At the DFT (LDA) level, ZrHfP2I2 (Pm) shows a ΔH_mix relative to ZrPI (P3m1) and HfPI (P3m1) of 0.182 meV atom⁻¹.